{"compound": "PtO2", "space_group": "P63mc", "system": "+1% biaxial strain in the (0001) plane", "method": "rev-vdW-DF2", "energy relative to the unstrained cell [meV/atom]": 2.924, "mean in-plane stress, positive in tension [GPa]": 4.055}
{"compound": "zinc-blende InSb", "system": "+1% [110] uniaxial strain", "method": "LAK", "calculated band gap [eV]": 0.0, "expt.": "unstrained InSb (ZnS type, F-43m): band gap 0.17 eV (298 K)"}